Computed values

We ran DFT-r2SCAN on a calcium dopant on a hafnium site in monoclinic HfO2 (space group P2_1/c) (charge state -2) and found that its distance of the calcium atom from its nominal lattice position is 0.05 angstrom.
When a calcium dopant on a carbon site in 4H-SiC (space group P6_3mc) (4H polytype, hexagonal (h) C site, charge -1, 1 unpaired electron, Ca relaxed off the site) is calculated with DFT-r2SCAN (remark: its structure depends on the supercell's size), the distance of the calcium atom from its nominal lattice position is 0.86 angstrom.
We ran DFT-r2SCAN on a calcium dopant on a gallium site in rhombohedral ZnInGaO4 (space group R3m) (modeled as ordered, charge state q = -1) and found that its distance of the calcium atom from its nominal lattice position is 0.06 angstrom.
When Ca on Si's site in diamond cubic Si (space group Fd-3m) (charge +1, 1 unpaired electron, Ca relaxed off the site) is calculated with DFT-r2SCAN (remark: rough, as its spin state depends on the k-points; its structure depends on the supercell's size), the distance of the calcium atom from its nominal lattice position is 0.89 angstrom.
We ran DFT-r2SCAN on a substitutional calcium atom in cubic diamond (C) (defect charge -1, spin magnetic moment 1 μ_B) and found that its distance of the calcium atom from its nominal lattice position is 0.32 angstrom.